Calculated properties

[HSE] GeO2 [I-43m]: net moment = 0.00 μB per atom
[HSE] C2LaS2Y3 [R-3m]: volume = 20.1 Å³ per atom
[r²SCAN] Mg6N3P [Ia-3]: net moment = 0.00 μB per atom
[r2SCAN+rVV10 with the gap of HSE06, with independent particles] Rh2Se3Si3 [R-3]: film's extinction coefficient k at 365 nm = 2.18, film's refractive index n at 365 nm = 4.49
[G0W0@r2SCAN] AuSr2Te [Cmcm], start: r²SCAN: lifetime of electrons at 2 eV by G0W0 = 3.3 fs, inelastic mean free path of electrons at 2 eV by G0W0 = 1.3 nm, lifetime of holes at 2 eV by G0W0 = 9.6 fs, inelastic mean free path of holes at 2 eV by G0W0 = 2.2 nm, inelastic mean free path of electrons at 5 eV by G0W0 = 0.6 nm
[r2SCAN+rVV10] K3O14V5 [P31m]: net moment = 0.00 μB per atom
[r²SCAN] AlN4TaZn2 [I-42m], temperature: 300: lattice thermal conductivity in its best direction at 300 K by the Boltzmann equation in r2SCAN = 47.01 W/(m K), mean lattice thermal conductivity with one isotope of each element at 300 K by the Boltzmann equation in r2SCAN = 47.26 W/(m K), share of the heat-carrying phonons' scattering that is by four-phonon collisions at 300 K by the Boltzmann equation in r2SCAN = 4.7 %, free path beyond which half of the heat is carried at 300 K by the Boltzmann equation in r2SCAN = 251.8 nm, lattice thermal conductivity along a at 300 K by the Boltzmann equation in r2SCAN = 47.01 W/(m K), lattice thermal conductivity along b at 300 K by the Boltzmann equation in r2SCAN = 47.01 W/(m K)
[r2SCAN+rVV10] Be6PdPtTe8 [Pmm2]: volume = 23.4 Å³ per atom
[r2SCAN+rVV10] Mo2NbTc3 [P-3m1], (0001) surface: surface energy = 3.22 J/m²
[r2SCAN+rVV10 with independent particles and HSE06's gap, at long wavelengths] Ga2Te5Zn4 [I41/amd], gap: HSE06, wavelength: 918, thickness: 500: long-wave refractive index by independent particles = 2.98, long-wave birefringence by independent particles = 0.087
[r²SCAN] LaP3PbS12SiSn2 [P1]: density = 3.80 g/cm³, energy above competing phases = 15 meV/atom, cohesive energy = 3.94 eV/atom
[Boltzmann equation in r2SCAN] Mg2Mn3O8 [C2/m], temperature: 300 (remark: without scattering by spins): mean lattice thermal conductivity in r2SCAN at 300 K = 18.1 W/(m K), lattice thermal conductivity in its worst direction at 300 K by the Boltzmann equation in r2SCAN = 12.18 W/(m K), ratio of the best direction's lattice thermal conductivity to the worst's at 300 K by the Boltzmann equation in r2SCAN = 1.87
[Boltzmann equation in the hybrid HSE06] O12Te3W [R-3], temperature: 300: mean lattice thermal conductivity in HSE06 at 300 K = 28.8 W/(m K), lattice thermal conductivity in its worst direction at 300 K by the Boltzmann equation in HSE06 = 24.74 W/(m K), ratio of the best direction's lattice thermal conductivity to the worst's at 300 K by the Boltzmann equation in HSE06 = 1.50, mean width of the phonons, as a share of their frequency, at 300 K by the Boltzmann equation in HSE06 = 1.00 %, share of the lattice thermal conductivity that is tunnelling between modes at 300 K by the Boltzmann equation in HSE06 = 2.00 %
[r²SCAN] BGeLiS4 [I-4]: calculated band gap = 2.98 eV
[r²SCAN] VFe2Al3 [P-3m1], (0001) surface: work function = 4.38 eV
[r2SCAN+U] BMoO3 [R-3c]: bulk modulus = 192 GPa
[r²SCAN] RbZn2Sb2 [P-3m1]: volume = 29.7 Å³ per atom
[GGA-PBEsol] Cr3BeSiB4 [Imm2]: volume = 8.2 Å³ per atom
[r2SCAN+rVV10] (NO)F·3HF [Cc], (11-2) surface: surface energy = 0.25 J/m²
[a learned potential, on a structure that the potential relaxed and DFT didn't] Sc2V2C3 [Cmmm]: volume by a learned potential, on a structure that it relaxed and DFT didn't = 12.05 Å³ per atom, formation energy by a learned potential, on a structure that it relaxed and DFT didn't = -0.565 eV per atom, energy above rivals by a learned potential, on a structure that it relaxed and DFT didn't = 47 meV per atom
[r²SCAN] antiperovskite Mn3NiN [Pm-3m]: gain of a non-collinear order over the lowest collinear one = 17.9 meV per magnetic atom, gain of a non-collinear order with the crystal held = 23.2 meV per magnetic atom, gain of a non-coplanar order over the lowest flat or collinear one = 0.0 meV per magnetic atom, gain of the lowest order found, collinear or not, over the try's own = 17.9 meV per magnetic atom, angle between the nearest spins that lie on no one line = 120 °, net moment per magnetic atom with spins free to turn = 0.00 μB
[r2SCAN+rVV10] Cs5RbIn2Bi2As2 [Cm]: energy of formation = -0.57 eV per atom
[HSE] LiMgNaS4Si [Pc], temperature: 300: lattice thermal conductivity along c at 300 K by the Boltzmann equation in HSE06 = 3.85 W/(m K)
[r2SCAN+rVV10] F4Nb [I4/mmm]: density = 4.28 g/cm³, energy above competing phases = 20 meV/atom, cohesive energy = 5.29 eV/atom [expt.: density 4.01 g/cm³ (tetragonal, 298 K)]
[r2SCANh] BCdNaSe3 [P-1] (remark: without LO-TO splitting): top optical phonon = 763 cm⁻¹
[phonons alone in r2SCAN, at 300 K] Cu6PdZn [Fm-3m], spin-orbit: if heavy: phonon-limited resistivity at 300 K = 5.43 μΩ cm, mean free path of electrons at 300 K in r2SCAN, with any correction for spin-orbit coupling = 24.2 nm
[r²SCAN] C7MoSc5Tc [Amm2]: volume = 12.4 Å³ per atom
[r2SCAN+rVV10] GaSeSi2 [P-3m1], temperature: 300: lattice thermal conductivity along c at 300 K by the Boltzmann equation in r2SCAN = 1.22 W/(m K)
[r²SCAN] Ca2MgPd2 [Immm], (112) surface: work function = 3.22 eV
[HSE] LaO7SmZr2 [Imma] (remark: 4f levels left out): calculated least direct gap = 5.22 eV
[r²SCAN] Ba6Bi3O2 [I4/mmm]: least plasma energy over polarisations = 0.27 eV, ratio of the second-greatest to the greatest of the three principal plasma energies = 1, share of sunlight that a flat surface absorbs = 74 %, transmittance of daylight through a film 10 nm thick = 64 %, plasmonic quality −ε1/ε2 at 633 nm = 0.00, reflectance at 633 nm = 24 %
[r²SCAN] F6PdPt [R-3]: depth of absorption at 30.4 nm by TDDFT = 11.2 nm, depth of absorption at 58.4 nm by TDDFT = 10.4 nm, reflectance at 30.4 nm by TDDFT = 1.51 %, reflectance at 58.4 nm by TDDFT = 4.5 %